clean C54-TiSi2(001) slab, surface Ti atom (bonded to 8 Si, and to N of the adsorbate; 0.1 Å below the adsorbate-free surface's top heavy atom) beside intact adsorbed NH, adsorbate coverage of 0.64 per nm² by RPBE ΔSCF on r2SCAN+rVV10 geometries (remark: its lab check passed, but had no case like this; the thin slab distorts; the surface is metastable, as it has a lower form; its calibration, in a metal, may not carry over) -> core-level Ti 2p3/2 binding energy (from the Fermi level, calibrated to one measured line) 453.82 eV
alpha-quartz silica [P3221], Sn_Si–Zr_Si complex, charge +1, spin 1/2, about C1 symmetry, nucleus: Zr with 6 O at 1.89 to 2.74 Å, part of the defect, 2.33 Å from the atom with the most spin by HSE06 -> quadrupole coupling eQVzz/h of ⁹¹Zr -70.8 MHz, field-gradient asymmetry η 0.51, net spin on the atom (in its Voronoi cell) -0.013 electrons, net s spin on the atom (in its PAW sphere) -0.002 electrons, net d spin on the atom (in its PAW sphere) -0.009 electrons
free-standing wurtzite (P6_3mc) AlN(0001) slab with 7 cation layers, 2 × 2, OH⁻ and H⁺ adsorbed on the positive and negative faces respectively, 3 of each per cell, 1 In for Al per 33 Å² cell in the outermost cation layer on the positive side by r2SCAN+rVV10 (remark: not checked against measurements; sensitive to the arrangement of H) -> change on doping in the vacuum-level step (polarization's positive face minus polarization's negative face) 0.05 eV
an extra Ag atom in amorphous La2O3, charge 0, mean over cells by r2SCAN (remark: a learned potential made the glass; charge or spin leaves the guest in some cells) -> Bader charge of Ag (at the transition state of migration) 0.04 e, net spin moment (at the transition state of migration) 1 μB, distance from Ag to its nearest atom (at the transition state of migration) 2.16 Å, strain energy of the glass (at the transition state of migration) 1.09 eV
Ni(CH2CHCH2)2* → Ni(CH2CHCH2)* + CH2CHCH2* over NiAl(110) terminated by Al and Ni, CH2CHCH2 precoverage 2.1 nm⁻², periodic surface cell of 0.94 square nanometres by r2SCAN+rVV10//rev-vdW-DF2 (remark: the same calculation in rev-vdW-DF2 missed its lab check on clean surfaces' barriers) -> activation barrier from the adsorbed reactant 0.31 eV, energy of the transition state relative to the gas-phase reactant -0.58 eV, energy of the transition state less that on the clean surface, both relative to the gas 0.30 eV
Au [Fm-3m], W migration by the vacancy mechanism, on Au's site, paired with a vacancy of Au by optB86b-vdW on r2SCAN geometries -> magnetic moment of W (in the lowest state) 0 μB
hexagonal hafnium [P63/mmc], B_i migration, highest-energy transition state of (001) in-plane migration, B neighboring 6 Hf by r2SCAN -> Bader charge of B -2.04 e, Bader volume of B 15.8 Å³
amorphous Ga-Zn-O with Ga:Zn = 5:1, Zn atom (with a share of the trapped electrons; neighbours O at 1.95, 2.08 and 2.39 Å; nearest metal Ga at 2.36 Å; 2.25 Å from the defect) at interstitial H (charge -1; as a hydroxyl; nearest metals Zn at 2.2 Å, Ga at 2.6 Å, Ga at 2.7 Å, Ga at 2.8 Å and Ga at 2.9 Å) by r2SCAN (remark: not checked against measurements; a learned potential made the glass; metals trap two of the electrons; includes a lasting rearrangement of the glass; without the cell's charged background, about 0.2 eV higher per unit of positive charge; with the core hole its sign may differ) -> initial-state Zn 1s binding-energy shift (relative to its element's mean in the defect-free film) 0.89 eV, initial-state Zn 1s binding-energy shift (relative to the same atom without the defect) 0.88 eV
zinc-blende ZnS(110), with one H2S for each top Zn, a third of them split into SH and H, band of the less bonded S-H stretch of hydrogen-bonded SH2 bonded to Zn (the lower in wavenumber of 2 such; one mode per cell) at the reacting site after the step S-H* + SiMe3(NMe2) → S-SiMe3* + HNMe2, 1.2 nm² cell by PBEsol (remark: not checked against measurements; the product may have lower forms) -> infrared intensity (per cell, field normal to the surface) 20 km/mol
a-InGaZnO4 (low density, 5.24 g/cc), H atom (of a hydroxyl; nearest O at 0.987 and 1.76 Å; its O has Zn at 2.00 Å (which has 4 O), Zn at 2.06 Å (4 O), Zn at 2.11 Å (4 O)) at interstitial H (charge +1; as a hydroxyl; nearest metals Zn at 2.4 Å, Zn at 2.4 Å, Zn at 2.7 Å, In at 2.8 Å and Ga at 2.9 Å) by HSE06 on r2SCAN geometries (remark: such values missed their lab check, which had only other elements; a learned potential made the glass; includes a lasting rearrangement of the glass) -> quadrupole coupling C_Q of ²H 0.227 MHz, field-gradient asymmetry η 0.08
a shorted capacitor of tetragonal (P4mm) BaTiO3 (001) on SrO-ended SrRuO3(001) and under Ir(001), 17 cation planes thick, ending in TiO2, cubic perovskite SrRuO3 and fcc Ir strained to fit the film, abrupt single-domain model, polarized away from the top interface, reached by spontaneous reversal from the opposite polarity by LDA on r2SCAN+rVV10 geometries (remark: the same calculation in HSE06 missed its lab check; sensitive to spin; a band edge is near the Fermi level in r2SCAN+rVV10, so carriers may spill into the film) -> electron barrier (interface that the polarization points away from) 0.28 eV, electron barrier (interface that the polarization points toward) -0.02 eV, hole barrier (interface that the polarization points away from) 1.49 eV, hole barrier (interface that the polarization points toward) 1.79 eV
the reaction Ir(MeCp)(cod)* → Ir(MeCp)* + cod* on Ir(111) precovered with 0.6 (MeCp) per nm², 1.61 nm² cell, cod: 1,5-cyclooctadiene by rev-vdW-DF2 (remark: this method missed its lab check on clean surfaces' barriers; DFT didn't follow the whole path) -> activation barrier from the adsorbed reactant 1.87 eV, energy of the transition state relative to the gas-phase reactant 0.71 eV
β-Si3N4(0001) with no adsorbed species, band of the rock of CH3 bonded to C (mixed with the rock of CH3 bonded to N; rock of CH2 bonded to C and N; the 2nd highest in wavenumber of 3 such; 3 modes per cell) at the reacting site after the step Hf(NEtMe)4 → Hf(NEtMe)3* + NEtMe*, slab model with a cell area of 1.5 nm² by rev-vdW-DF2 (remark: not checked against measurements; the product may have lower forms) -> infrared intensity (per cell, field normal to the surface) 1.8 km/mol
polar orthorhombic (Pca21) Hf0.75Zr0.25O2 with Mg on 6.25% of the cation sites and compensating vacancies on 3.12% of the O sites, stress-free, one quasi-random Hf23Zr7Mg2O62 cell, single domain, axis 1 the long one and 3 along the polarization as counted from fluorite by HSE06 (remark: not checked against measurements) -> elastic constant C11 348 GPa, elastic constant C22 392 GPa, elastic constant C33 403 GPa, elastic constant C23 129 GPa, elastic constant C13 102 GPa, elastic constant C12 134 GPa
clean GaN(10-10) surface, surface N atom (bonded to 3 Ga, and to C of the adsorbate; 0.1 Å below the adsorbate-free surface's top heavy atom) beside intact adsorbed W(CO)6, adsorbate coverage of 1.01 per nm² by HSE06 ΔSCF on r2SCAN+rVV10 geometries (remark: its lab check passed, but had no case like this; at best metastable, as a reacted form is lower) -> core-level N 1s binding energy (from the vacuum level of the adsorbate-free surface, calibrated to one measured line) 402.91 eV, core-level N 1s binding-energy shift (relative to the substrate's own line) 1.12 eV
Ga segregated at the Σ9 (221)[1-10] symmetric tilt grain boundary in fcc Cu, solute swapped for a Cu atom 3.4 Å from the plane of the boundary, one per 0.77 nm² of boundary area by r2SCAN (remark: this method missed its lab check) -> segregation energy from a substitutional site in bulk Cu (negative if bound) 0.05 eV
the reaction cyclo[C(CH(CH3)2)CHCHC(CH3)(O)CHCH]* + O* → cyclo[C(C(CH3)2)CHCHC(CH3)(O)CHCH]* + OH* on Ru(10-11) by optB88-vdW//rev-vdW-DF2 (remark: the same calculation in rev-vdW-DF2 missed its lab check; a lower path, on which other bonds change too, may exist; only an estimate, as no saddle converged) -> activation barrier from the separately adsorbed reactants 1.54 eV
cubic indium oxide, point defect Be_In, 0 charge state, spin-1/2, at the In site with 6 O neighbors at an average distance of 2.19 Å, near-C1 symmetry by DD-PBE0 on HSE06 geometries (remark: a lower, rearranged state exists) -> net spin on all the Be atoms 0.00 electrons, net spin on all the In atoms -0.02 electrons, net spin on all the O atoms 1.03 electrons
(001) slab in vacuum with 6 cation layers cleaved from bulk θ-Al2O3 (space group C2/m), 3 H2O adsorbed per side per 34 Å², (2×1) surface unit cell, indices of the 11.8 × 2.9 × 5.6 Å bulk cell by PBEsol on r2SCAN+rVV10 geometries (remark: the same calculation in r2SCAN+rVV10 missed its lab check) -> energy change from the bare film (per H2O taken up, negative if favorable) -1.743 eV
a free-standing (100) film of 6 cation layers cut from cubic (Fm-3m) HfO2, with 1 H2O taken up on each face per 25 Å² cell by one-shot HSE06 on r2SCAN+rVV10 orbitals and geometries (remark: not checked against measurements) -> energy of the crystal that it was cut from relative to the bulk monoclinic (P21/c) phase 238.1 meV per cation
initially bare 4H-SiC(11-20), after adsorbing 3.7 HBr per nm², reaction HBr(g) → HBr(surface, split or whole), 1.07 nm² cell by HSE06//r2SCAN+rVV10 (remark: r2SCAN+rVV10 missed its lab check on metals) -> mean reaction energy (from zero up to this coverage) -3.29 eV, mean reaction energy (from 0.9 per nm² up to this coverage) -3.33 eV
aqueous conversion of [In(C5H8NO2)(H2O)4]²⁺ (octahedral, singlet, ligand bound by 1 amine N and 1 carboxyl O) to [In(C5H9NO2)(OH)(H2O)4]²⁺ (octahedral, singlet, ligand bound by 1 carboxyl O, protonated at amine N), balanced by liquid water; ligand, in any protonation state: L-prolinate by r2SCAN-D4/SMD//B3LYP-D4 with no outer waters (remark: not checked against measurements) -> standard Gibbs energy change at 25 °C -6.2 kJ/mol
homogeneous gas reaction in which RhH(CO)4 and Zn(C2H5)2 swap ligands to yield Rh(C2H5)(CO)4 and ZnH(C2H5) by ωB97M-V on a saddle from the learned potential OrbMol-v2 (remark: not checked against measurements; DFT didn't confirm this saddle) -> transition-state electronic energy relative to the separated reactants (singlet path) 212.2 kJ/mol
Sn adatom on Rh(110) by transition-state theory on RPBE with PBEsol's prefactor (remark: the same calculation in r2SCAN+rVV10 missed its lab check on barriers) -> rate per path of hopping in the easiest direction (25 °C) 920000 s⁻¹, rate per path of hopping in the easiest direction (100 °C) 1.7e+07 s⁻¹, rate per path of hopping in the easiest direction (250 °C) 4.5e+08 s⁻¹, rate per path of hopping in the easiest direction (400 °C) 2.8e+09 s⁻¹